Computed values

Q: What does RPBE//rev-vdW-DF2 give for the reaction Ru(acac)3* + H* → Ru(acac)2* + Hacac* on Ru(10-11) (Hacac: acetylacetone (enol), acac: acetylacetonate) (remark: close to its periodic image, so may depend on the cell's size; the saddle is only one stage's, and another may be higher; the barrier may be far too high, as the path may not begin at the reactant's lowest pose; DFT didn't follow the whole path)?
A: The activation barrier from the separately adsorbed reactants is 1.36 eV.

Q: What does HSE give for interstitial H in amorphous In-Ga-Zn oxide (In:Ga:Zn = 1:1:4) (mean over 4 sites with 1 Ga + 2 Zn around the hydroxyl's O) (remark: a learned potential made the glass; not checked against measurements)?
A: The lowest single-hop barrier (charge +1, the proton moves to another O) is 0.72 eV.

Q: What does GGA-PBEsol give for rutile-type TiO2 with 1 Te substituted for Ti per 8 formula units (stress-free, space group Cm, the ideal rutile cell's axes a ≤ b, single domain at 0 K and fixed strain) (remark: the same calculation in r2SCAN+rVV10 missed its lab check; functionals disagree on whether it's polar; the cell is polar, so this may be a frozen ferroelectric's response; the gap is narrow, which makes responses unsure; undoped rutile TiO2 comes out much too soft)?
A: The permittivity between fields of ±1 MV/cm (along c) is 375, the polarization induced by 1 MV/cm (along c, in the stiffer sense) is 30.52 μC/cm², the energy density stored at 1 MV/cm (along c, in the stiffer sense) is 13.41 J/cm³, the polarization induced by 1 MV/cm (along c, in the softer sense) is 35.63 μC/cm² and the energy density stored at 1 MV/cm (along c, in the softer sense) is 13.48 J/cm³.

Q: What does B2GP-PLYP-D3(BJ)//ωB97X-D3(BJ) give for the gas-phase dissociation RhCp(N2) → Rh(N2) + Cp (remark: not checked against measurements; a ground state's spin is unsure)?
A: The bond dissociation energy at 0 K is 3.16 eV.

Task: estimate the binary-encounter-Bethe (BEB) theory on Hartree-Fock orbitals with an ωB97M-V threshold result for gaseous FeCp(CO) (name: carbonyl(cyclopentadienyl)iron) (remark: not checked against measurements; Hartree-Fock's electronic state may differ from DFT's).
Answer: total electron-impact ionization cross section at 50 eV 14.5 Å², total electron-impact ionization cross section at 70 eV 15.7 Å², total electron-impact ionization cross section at 100 eV 15.7 Å², total electron-impact ionization cross section at 200 eV 13.0 Å², total electron-impact ionization cross section at 500 eV 8.00 Å² and total electron-impact ionization cross section at 1000 eV 4.96 Å²

Q: What does HSE06 on r²SCAN geometries give for an O atom (bonded to 1 In and 2 Ga; 2.00 Å from the defect) at interstitial H (charge +1; as a hydroxyl; nearest metals In at 2.8 Å, In at 2.8 Å, Ga at 2.8 Å, In at 2.9 Å and Ga at 2.9 Å) in a-InGaZnO4 at a low density of 4.75 g/cm³ (remark: such values missed their lab check; a learned potential made the glass)?
A: The quadrupole coupling C_Q of ¹⁷O is 5.60 MHz.

Task: estimate the harmonic transition-state theory on optB88-vdW//rev-vdW-DF2 result for the decomposition of adsorbed cyclo[CCHCHCHCHCH] to adsorbed cyclo[CCCHCHCHCH] and adsorbed H on Si-terminated tetragonal WSi2(112) (remark: the same calculation in rev-vdW-DF2 missed its lab check on barriers).
Answer: log10 of the forward rate constant in s⁻¹ (200 °C) -4.0, log10 of the forward rate constant in s⁻¹ (300 °C) -1.2, log10 of the forward rate constant in s⁻¹ (400 °C) 0.9 and log10 of the backward rate constant in s⁻¹ (300 °C, per site at unit coverages) 0.2

Q: What does rev-vdW-DF2//r²SCAN+rVV10 give for the reaction Cl(g) → Cl(surface) on InP(110) slab, initially bare, with Cl surface coverage of 16.3 atoms per square nanometre (1.47 nm² surface cell) (remark: r2SCAN+rVV10 missed its lab check on metals; a rebuilt layer, which a real surface needn't reach)?
A: The mean reaction energy (from zero up to this coverage) is -2.87 eV.